formula  space group  theory  minimum optical phonon frequency ω_min at the Γ point (imaginary modes negative) [1/cm]
Fe4Co3Pd intermetallic  P4/mmm  MACE-MPA-0 (machine-learned potential)  86.59
GaAlN2  P3m1  DFT (LDA)  185.3
ordered AlSb0.5As0.5  P-4m2  DFT-PBE  78.95
Hg2PBr  R3m  SevenNet-l3i5 (machine-learned potential)  25.95